- vanadium oxide VO₂ in Fm3̄m, on the lattice of WO2: LDA+U density of states within about 0.2 eV of the Fermi energy 0.738 states/eV per atom, mean magnitude of the group velocity on the Fermi surface 1.974 10⁵ m/s, spin polarisation near the Fermi level 85.69 %, largest atomic spin magnetic moment 1.381 μ_B
- Sc₄Zr₂Al₂SiC in I4/mmm, -3.6% uniaxial strain along [100]: DFT (r2SCAN) density of states within about 0.2 eV of the Fermi energy 0.447 states/eV per atom, E(ε) − E(0) 11.13 meV per atom, stress along the uniaxial loading direction (positive for tension) -4.754 GPa